Calculated properties

## W2Mo4C5Si in P3m1, V substituting for W (6-fold site), 25% V
r2SCAN meta-GGA results
electronic density of states near the Fermi level (within about 0.4 eV): 0.372 states/eV per atom

## Ba2Bi in I4/mmm, #139, As substitutional on Bi, 1 of 10 replaced
HSE06 hybrid DFT results
electronic density of states near the Fermi level (within about 0.4 eV): 0.439 states/eV per atom

## Ti2AlN in R3m, #160, neutral Al interstitial, supercell size: 28 atoms
HSE12 results
remark: doubtful: the cell, or its vacuum, may be too small for this result
electronic density of states near the Fermi level (within about 0.4 eV): 0.251 states/eV per atom

## Zr5SnSb2 in C2/c, #15, In substitutional on Sn, 1 of 4 replaced
AM05 results
electronic density of states near the Fermi level (within about 0.4 eV): 0.793 states/eV per atom